First-principles data

Crystal; Symmetry; Case; Theory; Remark; Result
Al(N(CH3)2)Cl fragment adsorbed on the (111) surface of Al3Sc terminated by both aluminum and scandium; -; -; rev-vdW-DF2; -; "shortest bond from adsorbate Al to surface Al 2.67 Å; nearest surface Sc distance from adsorbate Al 2.85 Å; nearest surface Sc distance from adsorbate N 2.35 Å; r(Al–N) within the adsorbate 1.90 Å; r(C–N) within the adsorbate 1.48 Å; r(Al–Cl) within the adsorbate 2.13 Å"
quartz (silica); P3221; Cr in an interstitial position, Δμi = 0 for all elements, relative to the elemental phases; r2SCAN with HSE06 band edges; "a lower state may be missing; not checked against measurements"; "defect formation energy with EF halfway between the VBM and CBM 2.42 eV; favoured charge state with the Fermi energy at the middle of the band gap 1 e"
CH3CCHCCH2 adsorbed on Al/Rh-terminated RhAl(110); -; -; r2SCAN+rVV10//rev-vdW-DF2; the same calculation in rev-vdW-DF2 missed its lab check; formation energy w.r.t. CH4(g) + H2(g) 5.44 eV
lone Co adatom on an Bi-doped Co(0001) surface (1/4 of top-layer sites substituted); -; -; r2SCAN+rVV10; "this method missed its lab check on metal adatoms; the adatom is metastable, as it's lower once it enters or rearranges the surface; the added element's arrangement is assumed"; energy change on adsorbing an isolated atom on the surface (negative if bound) -3.395 eV
unfunctionalized Cu2O(111); -; ordered monolayer of the thiol C11H24S (R-SH → RS* + H*, R = undecyl, H* on a surface anion); rev-vdW-DF2; "not checked against measurements; a non-stoichiometric surface may be more stable; a small difference, which magnifies errors; at one density or more, the molecules pull a cation off the surface, and may etch it; at one density or more, includes a rearrangement of the surface"; energy change per molecule added on taking the packing density from 3.23 to 4.84 per nm² (negative if energy is released) -2.5 eV
OH-terminated a-InGaZnO4, 6.9 OH/nm²; -; etch step *In + *OH + HI(g) → *In-I + H2O(g) (HI turning OH into H2O, with its I going to In), 1.16 nm^2 surface supercell; r2SCAN+rVV10; "not checked against measurements; a better way to the gas may need less; no saddle was found; one patch of a glass that a learned potential made; the barrier from the intact adsorbed state is unknown; the surface is metastable, as it has a lower form"; overall activation energy with desorption included, taken as the largest climb from any state to a later one 0.55 eV
amorphous Ga-Zn oxide (Ga:Zn = 2:1); -; "O atom (bonded to 1 Ga and 2 Zn; 3.15 Å from the defect) at an O vacancy (charge 0; the missing O was bonded to 1 Ga and 2 Zn; nearest metals Zn at 1.3 Å, Ga at 1.8 Å, Zn at 2.8 Å, Ga at 3.0 Å and Zn at 3.1 Å)"; LAK on r2SCAN geometries; "such values missed their lab check; a learned potential made the glass; includes a lasting rearrangement of the glass"; electric quadrupole coupling constant C_Q of the O-17 nucleus -4.14 MHz
near-interface Si dangling bond with three O back-bonds at SiO2/Si(001); -; in the amorphous SiO2, 3.1 Å away from interface 1; DFT-HSE06; one site in one model; "total spin moment in charge state 0 1 μ_B; d(Si–O), shortest bond of the Si atom, q = 0 1.62 Å; IAO charge of the Si atom, charge state 0 1.40 e; Hirshfeld spin population of the most spin-polarized atom, Si, charge state 0 0.72 μ_B"
a-Si3N4 with coverages of 4.3 nm⁻² for F and 4.3 nm⁻² for NH; -; etch step (*N)3SiF + HF(g) + HF(g) → (*N)2SiF2 + *NH + HF(g) (HF breaking the Si-N back bond, with a second HF as the proton's relay), site: Si, initial bonds: F 1.58 Å, N 1.73 Å, N 1.77 Å, N 1.80 Å, bond broken: 1.80 Å, cell area: 1.16 nm²; r2SCAN+rVV10; "its edge-sharing tetrahedra may be unusually reactive; one patch of a glass that a learned potential made; one site of one small amorphous model; the surface is metastable, as it has a lower form"; "highest occupied orbital energy ε_HOMO of the slab relative to E_vac (post-step, any volatile product removed) -6.29 eV; bottom of the slab's unoccupied states relative to vacuum at the end of the step, with any evolved gas removed -2.10 eV; shift in the out-of-plane dipole per cell relative to the pre-step surface (positive toward vacuum, after reaction and loss of any volatile product) -0.02 e Å"
silicon-I; -; substitutional C dopant neighboring a substitutional Au dopant, charge -1, spin 1, about C3v symmetry, nucleus: Si with 4 Si at 2.36 Å, 7.69 Å from the atom with the most spin, mean of 6 alike; DFT-HSE06; -; "atomic spin population (Voronoi partitioning) 0.014 electrons; site-projected net spin of s character (PAW sphere) 0.001 electrons; net p-electron spin within the atom's projector augmented-wave sphere 0.005 electrons"
HF2⁻-induced Si–Si cleavage of SiH2F-SiH3 in water (cluster model for Si); -; associative pathway, 3 additional explicit waters, etchant concentration 1 mol/L; ωB97M-V/SMD//B3LYP-D4; "this method missed its lab check; the change with temperature is unreliable"; "Gibbs free energy of activation ΔG‡ at 80 °C for the greatest climb from the reactants or any previously reached minimum 74.4 kJ mol⁻¹; log10 of the Eyring rate constant per bond (s⁻¹) at 80 °C and 1 M etchant 1.9"
Si0.5Ge0.5(100)-(2×1), with one H on each dimer atom; -; "etch step (*Si)2SiF2 + HF(g) + H2O(g) → (*Si)SiF3 + *SiH + H2O(g) (HF breaking the Si-Si back bond, with H2O as the proton's relay; once the site has reacted with 1 HF), at the Si that starts bonded to F at 1.60, F at 1.61, Si at 2.34 and Si at 2.35 Å, whose 2.35 Å bond breaks, 1.22 nm² cell"; transition-state theory on HSE06-D3(BJ)//r2SCAN+rVV10; "r2SCAN+rVV10 missed its lab check on barriers; one random arrangement of the alloy"; "log10(k/s⁻¹) for barrier crossing from the adsorbed state at 25 °C -11.3; log10(k/s⁻¹) for barrier crossing from the adsorbed state at 250 °C -1.8; log10(k/s⁻¹) for barrier crossing from the adsorbed state at 600 °C 3.2"